Calculated properties

Crystal  Symmetry  Theory  Mean distance between the Au site and its first-shell neighbors [Å]
Au$_{3}$SiF$_{7}$  Cm  DFT (PBEsol)  2.617